DFT results

formula & case & method & remark & change in work function after coating (Δφ) [eV] \\
\hline
clean Cu(111) & ordered monolayer of the phosphonic acid C11H25O3P (R-PO(OH)2 → RPO3H* + ½ H2, R = undecyl), 4.55 × 10¹⁴ molecules/cm², 1 per cell & r2SCAN+rVV10 on rev-vdW-DF2 geometries & this kind of calculation missed its lab check; such changes were mostly too negative & -1.09 \\